With ωB97M-V/C-PCM//B3LYP-D4, we obtain for the reaction SiH(NH2)2(SiH3) + H2O → SiH(OH)(NH2)2 + SiH4 in aqueous solution (non-ionized species at 1 mol·L⁻¹ in pure water, solvent not modeled explicitly) (remark: checked against only a few measurements) a ΔG at 25 °C of -129.6 kJ mol⁻¹.